Calculated properties

pristine Cu(111), reaction Cu-[C4H11Si]* + HfCl4 → Cu-HfCl3* + [C4H11Si]Cl at a full inhibitor layer of butylsilane (bound by SiH3(nBu) → SiC4H11* + ½ H2; 6.1 per nm²), less one molecule per cell,, 1.48 nm² cell | r²SCAN+rVV10 (remark: not checked against measurements; from a constrained structure, not a true saddle) | E_TS relative to the separated reactants: 1.98 eV | activation barrier from the adsorbed state: 2.46 eV
amorphous SiO2 surface with an OH density of 4.1 nm⁻², reaction O-H* + Ru(tmm)(CO)3 → O-Ru(CO)3(tmm·H)* (Ru(tmm)(CO)3 = tricarbonyl(trimethylenemethane)ruthenium) at a full inhibitor layer of benzoic acid (bound by PhCOOH + OH* → C7H5O2* + H2O; 3.4 per nm²), less one molecule per cell,, 1.45 nm² cell | optB88-vdW//r²SCAN+rVV10 (remark: not checked against measurements; one patch of a glass that a learned potential made; the slab has a lower form) | E_TS relative to the separated reactants: 0.90 eV | activation barrier from the adsorbed state: 1.98 eV | transition-state destabilization by the inhibitor (positive if raised), inhibited minus uninhibited surface at their respective best sites: 1.00 eV | reaction energy before product desorption, relative to the separated reactants: 0.27 eV